{"compound": "TaV₄N₅", "space_group": "P-6m2", "method": "PBEsol", "ρ_calc [g/cc]": 8.510, "average nearest-neighbour interatomic distance [Å]": 2.072, "lattice parameter a [Å]": 2.768, "lattice constant c [Å]": 13.37, "mean distance d_avg of the 6 nearest atoms from the V site [Å]": 2.061}
{"compound": "Ga₂AlAs₃", "space_group": "P3m1", "method": "LDA", "ρ_calc [g/cc]": 4.903, "average nearest-neighbour interatomic distance [Å]": 2.427, "lattice parameter a [Å]": 3.956, "lattice constant c [Å]": 19.55, "mean distance d_avg of the 4 nearest atoms from the As site [Å]": 2.430}